{"compound": "cubic gallium(III) phosphide", "system": "Be dopant on a Ga site (BeGa), Δμi = 0 for all elements, relative to the elemental phases", "method": "rev-vdW-DF2 with HSE06 band edges", "remark": "not checked against measurements", "defect formation enthalpy with the Fermi energy at midgap [eV]": -0.14, "most stable charge state with the Fermi level at midgap [e]": -1}
{"compound": "luzonite Ga3AlAs4", "space_group": "P-43m", "system": "interstitial Ag, an ordered alloy, with the pure elements as reservoirs", "method": "rev-vdW-DF2 with HSE06 band edges", "remark": "a lower state may be missing; not checked against measurements", "defect formation enthalpy with the Fermi energy at midgap [eV]": 2.07, "most stable charge state with the Fermi level at midgap [e]": 1}
{"compound": "zinc-blende ZnS", "space_group": "F-43m", "system": "Sr on Zn's site, with the pure elements as reservoirs", "method": "r2SCAN with HSE06 band edges", "remark": "not converged with the cell's size; not checked against measurements", "defect formation enthalpy with the Fermi energy at midgap [eV]": -0.81, "most stable charge state with the Fermi level at midgap [e]": 0.00}
{"compound": "ordered ZnSe0.25S0.75", "space_group": "P-43m", "system": "Sn dopant on a S site (SnS), ordered compound, μi set to the pure elements", "method": "r2SCAN with HSE06 band edges", "remark": "not checked against measurements", "defect formation enthalpy with the Fermi energy at midgap [eV]": 4.53, "most stable charge state with the Fermi level at midgap [e]": 0.00}
{"compound": "orthorhombic antimony triselenide", "system": "P dopant on a Se site (PSe), Wyckoff position 4c, 3-fold coordinated by Sb, mean distance 2.87 Å, elemental reservoirs", "method": "rev-vdW-DF2 with HSE06 band edges", "remark": "not checked against measurements", "defect formation enthalpy with the Fermi energy at midgap [eV]": 1.08, "most stable charge state with the Fermi level at midgap [e]": -1}
{"compound": "ordered Ga0.5Al0.5Sb", "space_group": "P-4m2", "system": "interstitial N (N_i), ordered compound, μi set to the pure elements", "method": "HSE06", "remark": "a lower state may be missing; not checked against measurements", "defect formation enthalpy with the Fermi energy at midgap [eV]": 1.68, "most stable charge state with the Fermi level at midgap [e]": 0.00, "defect formation energy ΔHD,q (q = 0, EF = EV) [eV]": 1.68, "defect formation energy ΔHD,q (q = -1, EF = EV) [eV]": 2.25}
{"compound": "ordered In0.125Al0.875N", "space_group": "Cm", "system": "Ir dopant on an In site (IrIn), ordered compound, μi set to the pure elements", "method": "HSE06", "remark": "a hybrid suits this metal reservoir poorly; not checked against measurements", "defect formation enthalpy with the Fermi energy at midgap [eV]": 3.76, "most stable charge state with the Fermi level at midgap [e]": 1, "defect formation energy ΔHD,q (q = +2, EF = EV) [eV]": -0.11, "defect formation energy ΔHD,q (q = +1, EF = EV) [eV]": 1.49, "defect formation energy ΔHD,q (q = 0, EF = EV) [eV]": 3.80, "defect formation energy ΔHD,q (q = -1, EF = EV) [eV]": 6.80}
{"compound": "ordered Mg0.5Zn0.5O", "space_group": "Pmc21", "system": "Pt dopant on a Zn site (PtZn), ordered compound, μi set to the pure elements", "method": "rev-vdW-DF2 with HSE06 band edges", "remark": "not checked against measurements", "defect formation enthalpy with the Fermi energy at midgap [eV]": 4.75, "most stable charge state with the Fermi level at midgap [e]": 1}
{"compound": "ferroelectric SBT", "system": "Cu dopant on a Bi site (CuBi), dopant-favourable growth limit, (Δμ_Cu, Δμ_Bi) = (-0.47, -1.73) eV with respect to the elements", "method": "r2SCAN with HSE06 band edges", "remark": "not checked against measurements", "defect formation enthalpy with the Fermi energy at midgap [eV]": 1.21}
{"compound": "BiSbTe3", "space_group": "P2/m", "system": "W dopant on a Sb site (WSb), ordered compound, μi set to the pure elements", "method": "rev-vdW-DF2 with HSE06 band edges", "remark": "an unsure finite-size correction; not checked against measurements", "defect formation enthalpy with the Fermi energy at midgap [eV]": 2.10, "most stable charge state with the Fermi level at midgap [e]": 0.00}
{"compound": "ordered Mg0.125Zn0.875Se", "space_group": "F-43m", "system": "P dopant on a Mg site (PMg), ordered compound, μi set to the pure elements", "method": "HSE06", "remark": "not checked against measurements", "defect formation enthalpy with the Fermi energy at midgap [eV]": 4.68, "most stable charge state with the Fermi level at midgap [e]": 1, "defect formation energy ΔHD,q (q = +3, EF = EV) [eV]": 2.35, "defect formation energy ΔHD,q (q = +2, EF = EV) [eV]": 2.86, "defect formation energy ΔHD,q (q = +1, EF = EV) [eV]": 3.44, "defect formation energy ΔHD,q (q = 0, EF = EV) [eV]": 5.13}
{"compound": "ordered AlSb0.125As0.875", "space_group": "F-43m", "system": "interstitial H (H_i), ordered compound, μi set to the pure elements", "method": "r2SCAN with HSE06 band edges", "remark": "a lower state may be missing; not checked against measurements", "defect formation enthalpy with the Fermi energy at midgap [eV]": 1.07, "most stable charge state with the Fermi level at midgap [e]": -1}
{"compound": "tetragonal PTO", "system": "Li dopant on a Ti site (LiTi), Δμi = 0 for all elements, relative to the elemental phases", "method": "HSE06", "remark": "a hybrid suits this metal reservoir poorly; not checked against measurements", "defect formation enthalpy with the Fermi energy at midgap [eV]": 5.12, "most stable charge state with the Fermi level at midgap [e]": -3, "defect formation energy ΔHD,q (q = -3, EF = EV) [eV]": 9.79}
{"compound": "ordered Mg0.25Zn0.75Se", "space_group": "P-43m", "system": "Li dopant on a Mg site (LiMg), ordered compound, μi set to the pure elements", "method": "HSE06", "remark": "a lower state may be missing; not checked against measurements", "defect formation enthalpy with the Fermi energy at midgap [eV]": 0.83, "most stable charge state with the Fermi level at midgap [e]": -1, "defect formation energy ΔHD,q (q = -1, EF = EV) [eV]": 2.15}
{"compound": "trigonal yttrium oxyfluoride", "system": "Sc dopant on an Y site (ScY), Δμi = 0 for all elements, relative to the elemental phases", "method": "r2SCAN with HSE06 band edges", "remark": "not checked against measurements", "defect formation enthalpy with the Fermi energy at midgap [eV]": 0.80, "most stable charge state with the Fermi level at midgap [e]": 0.00}
{"compound": "rhombohedral LAO", "system": "Mn dopant on an Al site (MnAl), Δμi = 0 for all elements, relative to the elemental phases", "method": "rev-vdW-DF2 with HSE06 band edges", "remark": "not checked against measurements", "defect formation enthalpy with the Fermi energy at midgap [eV]": 3.29, "most stable charge state with the Fermi level at midgap [e]": 1}
{"compound": "Al7BN8", "space_group": "Cm", "system": "interstitial Au (Au_i), ordered compound, μi set to the pure elements", "method": "rev-vdW-DF2 with HSE06 band edges", "remark": "a lower state may be missing; not checked against measurements", "defect formation enthalpy with the Fermi energy at midgap [eV]": 4.88, "most stable charge state with the Fermi level at midgap [e]": 1}
{"compound": "ordered Ga0.75Al0.25P", "space_group": "P-43m", "system": "Ce dopant on an Al site (CeAl), ordered compound, μi set to the pure elements", "method": "HSE06", "remark": "a hybrid suits this metal reservoir poorly; not checked against measurements", "defect formation enthalpy with the Fermi energy at midgap [eV]": 0.31, "most stable charge state with the Fermi level at midgap [e]": 0.00, "defect formation energy ΔHD,q (q = 0, EF = EV) [eV]": 0.31}
{"compound": "Bi3SbTe6", "space_group": "R-3m", "system": "P dopant on a Te site (PTe), ordered alloy, Wyckoff position 6c with 3 Bi neighbors at an average distance of 3.07 Å, chemical potentials of the pure elements", "method": "r2SCAN+rVV10 with HSE06 band edges", "remark": "not checked against measurements", "defect formation enthalpy with the Fermi energy at midgap [eV]": 1.04, "most stable charge state with the Fermi level at midgap [e]": -1}
{"compound": "α-niobium dioxide", "space_group": "I41/a", "system": "interstitial Ag (Ag_i), Δμi = 0 for all elements, relative to the elemental phases", "method": "rev-vdW-DF2 with HSE06 band edges", "remark": "a lower state may be missing; not checked against measurements", "defect formation enthalpy with the Fermi energy at midgap [eV]": 4.39, "most stable charge state with the Fermi level at midgap [e]": 1}
{"compound": "ordered Ga0.125Al0.875N", "space_group": "Cm", "system": "Gd dopant on a Ga site (GdGa), ordered compound, μi set to the pure elements", "method": "HSE06", "remark": "the guest's 4f shell is frozen; not checked against measurements", "defect formation enthalpy with the Fermi energy at midgap [eV]": 0.20, "most stable charge state with the Fermi level at midgap [e]": 0.00, "defect formation energy ΔHD,q (q = +1, EF = EV) [eV]": -0.04, "defect formation energy ΔHD,q (q = 0, EF = EV) [eV]": 0.20}
{"compound": "ordered In0.5Al0.5P", "space_group": "P-4m2", "system": "Er dopant on an Al site (ErAl), Δμi = 0 for all elements, relative to the elemental phases", "method": "HSE06", "remark": "the guest's 4f shell is frozen; not checked against measurements", "defect formation enthalpy with the Fermi energy at midgap [eV]": -0.46, "most stable charge state with the Fermi level at midgap [e]": 0.00, "defect formation energy ΔHD,q (q = 0, EF = EV) [eV]": -0.46}
{"compound": "2H-molybdenum ditelluride", "space_group": "P63/mmc", "system": "interstitial N (N_i), Δμi = 0 for all elements, relative to the elemental phases", "method": "rev-vdW-DF2 with HSE06 band edges", "remark": "a lower state may be missing; not checked against measurements", "defect formation enthalpy with the Fermi energy at midgap [eV]": 1.74, "most stable charge state with the Fermi level at midgap [e]": 0.00}
{"compound": "silicon carbodiimide nitride", "space_group": "Aea2", "system": "Se dopant on a N site (SeN), Wyckoff position 8b, coordinated by 1 C at an average distance of 1.21 Å, chemical potentials referenced to the elemental phases (Δμi = 0)", "method": "HSE06", "remark": "not checked against measurements", "defect formation enthalpy with the Fermi energy at midgap [eV]": 3.10, "most stable charge state with the Fermi level at midgap [e]": 0.00, "defect formation energy ΔHD,q (q = +1, EF = EV) [eV]": 0.54, "defect formation energy ΔHD,q (q = 0, EF = EV) [eV]": 3.10, "defect formation energy ΔHD,q (q = -1, EF = EV) [eV]": 6.73}